Simulation summary

* an isolated pair of neutral Se and Mo atoms, lowest electronic state found, classical scattering by the repulsive part of the potential, Mo striking Se at rest, by laboratory energy: scalar-relativistic r2SCAN (remark: not checked against measurements) nuclear stopping cross-section ε$_{n}$ at an incident energy of 222 eV 505 eV Å², nuclear stopping cross-section ε$_{n}$ at an incident energy of 665 eV 948 eV Å², nuclear stopping cross-section ε$_{n}$ at an incident energy of 2215 eV 1680 eV Å², nuclear stopping cross-section ε$_{n}$ at an incident energy of 6645 eV 2680 eV Å²
* an isolated pair of neutral K and Re atoms, lowest electronic state found, classical scattering by the repulsive part of the potential, K striking Re at rest, by laboratory energy: scalar-relativistic r2SCAN (remark: not checked against measurements) nuclear stopping cross-section ε$_{n}$ at an incident energy of 121 eV 147 eV Å², nuclear stopping cross-section ε$_{n}$ at an incident energy of 363 eV 275 eV Å², nuclear stopping cross-section ε$_{n}$ at an incident energy of 1210 eV 502 eV Å², nuclear stopping cross-section ε$_{n}$ at an incident energy of 3630 eV 783 eV Å²
* an isolated pair of neutral Ge and Y atoms, lowest electronic state found, classical scattering by the repulsive part of the potential, Ge striking Y at rest, by laboratory energy: scalar-relativistic r2SCAN (remark: not checked against measurements) nuclear stopping cross-section ε$_{n}$ at an incident energy of 182 eV 397 eV Å², nuclear stopping cross-section ε$_{n}$ at an incident energy of 545 eV 723 eV Å², nuclear stopping cross-section ε$_{n}$ at an incident energy of 1817 eV 1300 eV Å², nuclear stopping cross-section ε$_{n}$ at an incident energy of 5451 eV 2070 eV Å²
* neutral Cl atom interacting with a neutral Rh atom in vacuum, classical trajectories on the repulsive branch of the lowest potential curve found, Rh impinging on stationary Cl, laboratory impact energy: scalar-relativistic r2SCAN (remark: not checked against measurements) nuclear stopping cross-section ε$_{n}$ at an incident energy of 390 eV 549 eV Å², nuclear stopping cross-section ε$_{n}$ at an incident energy of 1171 eV 1050 eV Å², nuclear stopping cross-section ε$_{n}$ at an incident energy of 3903 eV 1860 eV Å², nuclear stopping cross-section ε$_{n}$ at an incident energy of 11709 eV 2720 eV Å²
* neutral Br atom interacting with a neutral Tl atom in vacuum, classical trajectories on the repulsive branch of the lowest potential curve found, Tl impinging on stationary Br, laboratory impact energy: scalar-relativistic r2SCAN (remark: not checked against measurements) nuclear stopping cross-section ε$_{n}$ at an incident energy of 356 eV 751 eV Å², nuclear stopping cross-section ε$_{n}$ at an incident energy of 1067 eV 1450 eV Å², nuclear stopping cross-section ε$_{n}$ at an incident energy of 3558 eV 2770 eV Å², nuclear stopping cross-section ε$_{n}$ at an incident energy of 10673 eV 4550 eV Å²
* neutral Ar atom interacting with a neutral V atom in vacuum, classical trajectories on the repulsive branch of the lowest potential curve found, V impinging on stationary Ar, laboratory impact energy: scalar-relativistic r2SCAN (remark: not checked against measurements) nuclear stopping cross-section ε$_{n}$ at an incident energy of 228 eV 377 eV Å², nuclear stopping cross-section ε$_{n}$ at an incident energy of 683 eV 646 eV Å², nuclear stopping cross-section ε$_{n}$ at an incident energy of 2275 eV 1060 eV Å², nuclear stopping cross-section ε$_{n}$ at an incident energy of 6826 eV 1440 eV Å²
* neutral Mo atom interacting with a neutral Rh atom in vacuum, classical trajectories on the repulsive branch of the lowest potential curve found, Mo impinging on stationary Rh, laboratory impact energy: scalar-relativistic r2SCAN (remark: not checked against measurements) nuclear stopping cross-section ε$_{n}$ at an incident energy of 193 eV 430 eV Å², nuclear stopping cross-section ε$_{n}$ at an incident energy of 580 eV 869 eV Å², nuclear stopping cross-section ε$_{n}$ at an incident energy of 1932 eV 1710 eV Å², nuclear stopping cross-section ε$_{n}$ at an incident energy of 5797 eV 2770 eV Å²
* neutral Lu atom interacting with a neutral Ir atom in vacuum, classical trajectories on the repulsive branch of the lowest potential curve found, Ir impinging on stationary Lu, laboratory impact energy: scalar-relativistic r2SCAN (remark: not checked against measurements) nuclear stopping cross-section ε$_{n}$ at an incident energy of 210 eV 522 eV Å², nuclear stopping cross-section ε$_{n}$ at an incident energy of 630 eV 1080 eV Å², nuclear stopping cross-section ε$_{n}$ at an incident energy of 2099 eV 2220 eV Å², nuclear stopping cross-section ε$_{n}$ at an incident energy of 6296 eV 3970 eV Å²
* neutral Li atom interacting with a neutral Ga atom in vacuum, classical trajectories on the repulsive branch of the lowest potential curve found, Ga impinging on stationary Li, laboratory impact energy: scalar-relativistic r2SCAN (remark: not checked against measurements) nuclear stopping cross-section ε$_{n}$ at an incident energy of 1105 eV 295 eV Å², nuclear stopping cross-section ε$_{n}$ at an incident energy of 3314 eV 448 eV Å², nuclear stopping cross-section ε$_{n}$ at an incident energy of 11047 eV 590 eV Å², nuclear stopping cross-section ε$_{n}$ at an incident energy of 33140 eV 678 eV Å²
* neutral S atom interacting with a neutral Se atom in vacuum, classical trajectories on the repulsive branch of the lowest potential curve found, S impinging on stationary Se, laboratory impact energy: scalar-relativistic r2SCAN (remark: not checked against measurements) nuclear stopping cross-section ε$_{n}$ at an incident energy of 141 eV 211 eV Å², nuclear stopping cross-section ε$_{n}$ at an incident energy of 422 eV 368 eV Å², nuclear stopping cross-section ε$_{n}$ at an incident energy of 1406 eV 608 eV Å², nuclear stopping cross-section ε$_{n}$ at an incident energy of 4218 eV 866 eV Å²
* an isolated pair of neutral S and Ni atoms, lowest electronic state found, classical scattering by the repulsive part of the potential, S striking Ni at rest, by laboratory energy: scalar-relativistic r2SCAN (remark: not checked against measurements) nuclear stopping cross-section ε$_{n}$ at an incident energy of 155 eV 201 eV Å², nuclear stopping cross-section ε$_{n}$ at an incident energy of 464 eV 371 eV Å², nuclear stopping cross-section ε$_{n}$ at an incident energy of 1546 eV 651 eV Å², nuclear stopping cross-section ε$_{n}$ at an incident energy of 4639 eV 919 eV Å²
* neutral Ga atom interacting with a neutral Pd atom in vacuum, classical trajectories on the repulsive branch of the lowest potential curve found, Ga impinging on stationary Pd, laboratory impact energy: scalar-relativistic r2SCAN (remark: not checked against measurements) nuclear stopping cross-section ε$_{n}$ at an incident energy of 166 eV 341 eV Å², nuclear stopping cross-section ε$_{n}$ at an incident energy of 497 eV 655 eV Å², nuclear stopping cross-section ε$_{n}$ at an incident energy of 1655 eV 1180 eV Å², nuclear stopping cross-section ε$_{n}$ at an incident energy of 4966 eV 1910 eV Å²